DFT results

We ran HSE12s+SOC on Mg3Cd5S8 (R3m) and found that its calculated smallest direct gap is 2.705 eV.

We ran MS2 on LiNbOsSi (F-43m) and found that its energy of formation is -0.4 eV per atom.

We ran r2SCAN on La3YSb4 (Cmmm) and found that its lowest optical phonon at the zone centre (negative if imaginary) is 60.99 cm⁻¹.

We ran PET-OMAD-S (machine-learned potential) on scheelite-type LuVO4 (I41/a) and found that its mean lattice thermal conductivity at 300 K is 1.829 W/(m K), its lattice thermal conductivity across the c axis at 300 K is 2.006 W/(m K), its lattice thermal conductivity along the c axis at 300 K is 1.476 W/(m K) and its mean lattice thermal conductivity at 300 K with a single isotope of each element is 1.830 W/(m K). Experimentally, LuVO4 (I41/amd) has a thermal conductivity of 8 W/(m K) (single crystal, along c, undoped, approximate literature average). Experimentally, LuVO4 (zircon type, I41/amd) has a thermal conductivity of 9.77 W/(m K) (along c).

When KBe4Sb3 (P4/mmm) is calculated with MACE-MPA-0 (machine-learned potential), the shear modulus (Hill average) is 14.01 GPa, the Young's modulus (Hill average) is 37.71 GPa, the elastic constant C11 is 85.01 GPa, the elastic constant C12 is 7.72 GPa, the elastic constant C13 is 30.49 GPa and the elastic constant C33 is 59.13 GPa.

When BiBr3 (C2/m) is calculated with HSE06, the calculated smallest direct gap is 3.453 eV.

When NbVN2 (Pmc21) is calculated with AM05, the density of states within about 0.2 eV of the Fermi level is 0.170 states/eV per atom.

We ran PBEsol on Zn2ScPd2 (C2/m) and found that its energy of formation is -0.6 eV per atom.

We ran PBEsol on ZnTl2SnAs4 (I-42m) (on the lattice of ZnIn2SnAs4) (remark: without LO-TO splitting) and found that its top optical phonon is 232 cm⁻¹.

We ran PBEsol on NbCr3 (Immm) and found that its transverse speed of sound in a polycrystal is 3.425 km/s and its elastic Debye temperature is 488.7 K.

We ran LAK on Y2PdAuAl4 (Amm2) (remark: doubtful: it includes the strain energy of another functional's geometry) and found that its energy of formation is -0.7 eV per atom.

We ran PBEsol on LuInS2 (R3m) (on the lattice of LuInSe2) and found that its lowest optical phonon at the zone centre (negative if imaginary) is 34.64 cm⁻¹, its mean electronic relative permittivity is 8.235 and its long-wavelength refractive index (mean over directions) is 2.870.

When Sc6SnSi2Te3 (C2/m) is calculated with HSE06, the density of states within about 0.4 eV of the Fermi level is 0.149 states/eV per atom, the highest zone-centre vibration of the computed cell is 313.2 cm⁻¹ and the energy of mixing from Sc2SiTe and Sc2SnTe in the R-3m structure is 6.897 meV/atom.

We ran SevenNet-l3i5 (machine-learned potential) on SrPdMg (P-6m2) and found that its bulk modulus is 37 GPa.

When LaIrAs (I41md) (-2% biaxial strain in the (100) plane) is calculated with PBEsol, the density of states within about 0.2 eV of the Fermi level is 0.623 states/eV per atom, the energy relative to the unstrained cell is 9.993 meV/atom and the mean in-plane stress, positive in tension is -3.705 GPa.

We ran MACE-MPA-0 (machine-learned potential) on Y4AsBiSb2 (Cmmm) and found that its lowest optical phonon at the zone centre (negative if imaginary) is 56.23 cm⁻¹.